Simulation summary

cubic MgGa₃ [Pm3̄m, cubic] by PBEsol (remark: doubtful) => density of states within about 0.4 eV of the Fermi level 0.412 states/eV per atom